Simulation summary

With DFT (PBEsol), we obtain for the GaAuLi2(110) surface in F-43m, #216 (8.7 Å film) a work function of 3.93 eV.
With r2SCAN meta-GGA, we obtain for the D022 Al3V(100) surface in I4/mmm, #139 (5.7 Å film) a surface energy of 2.10 J/m².